Calculated properties

Within HSE06 with r2SCAN's spin-orbit shift, monolayer ZrSSe stacked on monolayer WS₂ is found to have a calculated lower sheet's gap of 2.044 eV and a calculated upper sheet's gap of 1.376 eV. hexagonal Mo₂GaC(0001)/cubic BAs(110) was studied in r2SCAN+rVV10 (remark: this method failed a lab check: work of separation), where its work of separation equals 3.45 J/m². monoclinic TaSb₂(101̄)/monoclinic ZnV₂O₆(101̄) was studied in r2SCAN+rVV10, where its shortest distance across equals 2.79 Å and its interface dipole equals -1.03 eV. tetragonal ZnGeP₂(101)/orthorhombic AlInN₂(100) [wurtzite (11-20)] was studied in r2SCAN+rVV10 with HSE06 band edges, where its valence offset (film less substrate) equals 1.19 eV and its conduction offset (film less substrate) equals 0.54 eV. Within r2SCAN with HSE06 band edges, Ti₄P₃ on SiGe(001) (remark: this method failed its lab check) is found to have an electron barrier of 0.61 eV and a hole barrier of 0.43 eV. Within r2SCAN+rVV10 with HSE06 band edges, P63/mmc SrAgP(0001) on Fm-3m CaF2(111) is found to have a valence offset (film less substrate) of 8.70 eV and a conduction offset (film less substrate) of 0.15 eV. Measurements on Ag on SiO2 find a work of adhesion of 0.174 J/m² (1373 K, liquid metal, in He-5%H2, sessile drop). Ag(111) on SiO2(0001) (quartz structure) was studied in r2SCAN+rVV10 (remark: this method failed a lab check: a work of adhesion's change between two substrates), where its work of separation equals 0.32 J/m², its work of adhesion (at most twice the metal's surface energy) equals 0.32 J/m² and its contact angle equals 138 degrees. Within r2SCAN+rVV10, Pmmn Cu3Sn(100) on Fm-3m ScB12(111) is found to have a shortest distance across of 2.14 Å. Within r2SCAN+rVV10, cubic SrF₂(111)/hexagonal WN(101̄0) (remark: an idealized interface; this method failed its lab check) is found to have an inverse interface capacitance with relaxed ions of -1.2 m²/F and an added equivalent oxide thickness with relaxed ions of -0.4 Å. Within HSE06, substitutional B on the Si site at the NiSi(100)/Si(111) interface (1.3×10¹⁴ per cm²) (remark: a nearly equal site gives another shift; the contact is strongly strained; an idealized interface; the same calculation in r2SCAN failed its lab check) is found to have an energy relative to the main interface site (in place of Si, in the interior of Si) of 0.78 eV, an energy relative to the main interface site (in place of Si, in the third atomic layer of Si) of 0.06 eV, an energy relative to the main interface site (in place of Si, in the second atomic layer of Si) of 0.07 eV, an energy relative to the main interface site (in place of Si, in the first atomic layer of Si) of 0.00 eV and an energy relative to the main interface site (in place of Si, in the interior of NiSi) of 1.31 eV. triclinic Te₃SeO₈(001)/cubic RuSi(110) was studied in r2SCAN+rVV10, where its work of separation equals 1.73 J/m², its shortest distance across equals 1.64 Å and its interface dipole equals -0.71 eV. Within r2SCAN+rVV10 with HSE06 band edges, orthorhombic NdGaO₃(100)/monoclinic HfSe₃(001) (remark: 4f levels left out) is found to have a valence offset (film less substrate) of -1.62 eV and a conduction offset (film less substrate) of 3.23 eV. Within r2SCAN+rVV10 with HSE06 band edges, GaSe(0001) [P6₃/mmc]/tetragonal Tb₂O₂Te(101) (remark: 4f levels left out) is found to have a valence offset (film less substrate) of -1.62 eV and a conduction offset (film less substrate) of -1.59 eV. Within r2SCAN+rVV10, P42/nmc HfO2(100), distorted by relaxation, on Pm-3m RuAl(110) (remark: this method missed its lab check) is found to have an electronic permittivity of the film along the normal of 4.89. the a-ZrO₂/crystalline Ta interface, with 4.5 O/nm² at the interface was studied in r²SCAN (remark: a learned potential made the glass; this method failed its lab check), where its effective work function equals 3.610 eV. a film of Au(111) on rhenium diboride-type ReB₂(112̄0) was studied in r2SCAN+rVV10, where its work of separation equals 3.16 J/m², its work of adhesion (at most twice the metal's surface energy) equals 2.45 J/m², its contact angle equals 0 degrees and its spacing equals 2.00 Å. Within r²SCAN, TaB on BeTe(001) is found to have an interface energy of 2.36 J/m². Within r2SCAN+rVV10, cubic HfN(100)/C15 ScNi₂(100) is found to have a work of separation of 3.07 J/m², a shortest distance across of 2.14 Å and a contact potential of -1.83 eV. cubic Ba₂MgWO₆(100)/monoclinic Al₂O₃(100) was studied in r2SCAN+rVV10 with HSE06 band edges, where its valence offset (film less substrate) equals -0.29 eV and its conduction offset (film less substrate) equals -2.64 eV. Within r²SCAN, Na on Ge(111) is found to have an interface energy of -0.20 J/m². rhombohedral LiPb(011̄2)/cubic V₃Ge(100) was studied in r2SCAN+rVV10, where its work of separation equals 2.09 J/m², its shortest distance across equals 2.55 Å and its contact potential equals -0.37 eV. Within r2SCAN with HSE06 band edges, Rh₂Ge on O-terminated diamond(110) (remark: this method failed its lab check) is found to have an electron barrier of 3.19 eV and a hole barrier of 2.10 eV. cubic Ta₃Al₂C(100)/tetragonal AgTaF₆(001) was studied in r2SCAN+rVV10, where its shortest distance across equals 2.11 Å and its interface dipole equals 0.19 eV. Within r2SCAN with HSE06 band edges, Nb₄N₅ on AlGaN₂(0001̄) (remark: this method failed its lab check) is found to have an electron barrier of 2.05 eV and a hole barrier of 2.13 eV.